DFT results

1. monoclinic Si5GeN8 (space group Pm), neutral nitrogen vacancy (site 2 of 8), 28-atom cell, from the pure elements: LDA (remark: doubtful: it includes the strain energy of another functional's geometry) formation enthalpy 5.95 eV
2. Cd2MgSe3 (space group I-4m2), (100) surface, 10.7 Å film: PET-OMat-S+D3(BJ) (machine-learned potential) surface energy per unit area 0.52 J m⁻²
3. matlockite-type SrFCl (space group P4/nmm), lead-for-strontium substitution, 1 in 8: PBE unit-cell edge length a 4.164 Å, c lattice constant 7.086 Å, average distance from the dopant site to its 4 nearest neighbors 2.566 Å, ΔV/V (per-atom volumes) 0.387 %
4. trigonal GaInScN3 (11-20) (space group P3m1), 9.5 Å film: PBEsol ionization energy 4.53 eV